SiTe2 (space group P63/mmc)
functional: BEEF-vdW
cell volume per atom: 27 Å^3/atom

AuNi₂VS₄ (space group P4̄2m)
functional: PET-OMat-S (machine-learned potential)
VRH shear modulus G: 19.14 GPa
polycrystalline Young's modulus (Hill): 50.09 GPa
single-crystal elastic constant C11: 89.73 GPa
single-crystal elastic constant C12: 18.44 GPa
single-crystal elastic constant C13: 22.90 GPa
single-crystal elastic constant C33: 84.71 GPa

Sr₄Te₃S (space group Pm3̄m), +2% uniaxial strain along [001], other dimensions held
functional: GGA-PBEsol
remark: without LO-TO splitting
maximum zone-center phonon frequency (no LO-TO splitting): 148 1/cm

Ni₅Al (space group Pmmn)
functional: EAM (force field)
bulk modulus B: 141 GPa

IrAg₂CuAl₄ (space group P3m1), +1.5% biaxial strain in the (0001) plane
functional: r²SCAN
εzz (z normal to the (0001) plane): -1.105 %

BaLuCuFeO₅ (space group P4mm), -0.75% uniaxial strain along [110]
functional: r²SCAN
remark: not the ground state
mean transverse strain ε_trans: 0.290 %

HfZrTi₂As₂ (space group Cmcm)
functional: r²SCAN
ΔHf: -1.1 eV per atom

RuPt2NiAl4 (space group Cmmm)
functional: r²SCAN
maximum first-shell bond length around ruthenium: 3.070 angstrom

YBiTe (space group P4/nmm)
functional: r²SCAN
cell volume per atom: 30 Å^3/atom

KAgC₂N₂ (space group R3̄m)
functional: r²SCAN
electron band mass: 0.80 mₑ

Sn3Se2Te (space group Cmc21)
functional: HSE
calculated min. direct gap: 0.636 eV

CrV₂CN₂ (space group Fmmm), -0.5% biaxial strain in the (001) plane
functional: PBEsol+DMFT
largest long-lived d-shell local moment in the paramagnetic state: 0.776 μ_B
instantaneous d-shell moment (maximum over sites): 2.014 μ_B
quasiparticle mass renormalisation: 1.618

RbNa2MnO4 (space group I-4)
functional: GGA-PBEsol
cell volume per atom: 17 Å^3/atom

CdMnSe₂ (space group Cm), +1.6% biaxial strain in the (001) plane, other dimensions held
functional: PET-OMat-S (machine-learned potential)
energy difference ΔE with respect to the unstrained lattice: 4.530 meV/atom
⟨σ∥⟩ (tension positive): 1.590 GPa

Sr₂CrNbO₆ (space group C2/m), spins ferromagnetic
functional: GGA-PBEsol
Debye temperature from elastic wave velocities: 469.8 K

BaCa₃Au₆Cu₂ (space group R3m)
functional: HSE
calculated electronic band gap: 0.0 eV